Computed values

the (21-30)-oriented 180° domain wall in Zn0.500Mg0.500O with the wurtzite structure (IDB* domain wall, kink-to-kink distance 2½ cells, step carried by the kinks already present, one random site decoration over 216 sites) was studied in LDA on r2SCAN+rVV10 geometries (remark: not checked against measurements), where its domain wall formation energy per unit area equals 191 mJ/m².
Within DFT-PBEsol, the 180° domain wall on (11-20) in wurtzite MgTe (the armchair inversion boundary, at +3% biaxial strain across the polar axis) (remark: not checked against measurements) is found to have a domain wall formation energy per unit area of 55.3 mJ/m², a domain-wall sideways-motion barrier per unit area (entire wall advancing one step) of 59.0 mJ/m² and a change in polarization across the domain wall of 79.3 μC/cm2.
the (11-20)-oriented 180° domain wall in Al0.500Sc0.250Y0.250N with the wurtzite structure (a-plane (armchair) inversion domain boundary, one random occupation of 240 lattice sites) was studied in r2SCAN on r2SCAN+rVV10 geometries (remark: not checked against measurements), where its domain wall formation energy per unit area equals 166 mJ/m² and its average domain wall migration barrier per unit area for a one-step advance of a flat wall equals 128 mJ/m².
the (11-20)-oriented 180° domain wall in CdS with the wurtzite structure (armchair inversion domain boundary, +3% biaxial strain perpendicular to the c axis) was studied in r2SCAN+rVV10 (remark: not checked against measurements), where its domain wall formation energy per unit area equals 103.4 mJ/m², its domain-wall sideways-motion barrier per unit area (entire wall advancing one step) equals 66.4 mJ/m², its threshold field for barrier-free displacement of the whole domain wall at 0 K equals 13 MV/cm and its change in polarization across the domain wall equals 93.7 μC/cm2.